DFT results

With r²SCAN, we obtain for the Pd₄B (0 0 1) surface [No. 15] a γ_surf of 1.51 J/m^2.

Calculations on the (10-10) surface of GaHf4N3 [P63/mmc] with r²SCAN yield a γ_surf of 1.85 J/m^2.

Calculations on the Pd₃S₂ (011̄2) surface [No. 155] with r²SCAN yield a γ_surf of 0.62 J/m^2.

With r²SCAN, we obtain for the Ba₂BiInS₅ (1 1 2) surface [No. 36] a γ_surf of 0.56 J/m^2.

With r²SCAN, we obtain for the ScTiO (0 0 1) surface [No. 129] a γ_surf of 1.15 J/m^2.

Calculations on the (210) surface of TmMnGe [Pnma] with r²SCAN yield a γ_surf of 1.29 J/m^2.

Calculations on the (10-10) surface of FeCo3Ni3 [P63/m] with r²SCAN yield a γ_surf of 2.62 J/m^2.

With r²SCAN, we obtain for the InAlO₂ (0 1 1) surface [No. 61] a γ_surf of 0.63 J/m^2.